crystal	system	theory	reaction enthalpy at 298 K [eV]
reaction MoCl4(g) + 2 chd(g) → Mo(s) + 2 C6H6(g) + 4 HCl(g)	chd: 1,3-cyclohexadiene	CCSD(T) with measured sublimation enthalpies	-1.08